DFT results

formula; symmetry; theory; remark; energy to give off solid I [eV per I atom]
AgInI4; P2/c, No. 13; r2SCAN+rVV10; the crystal is unstable; 0.28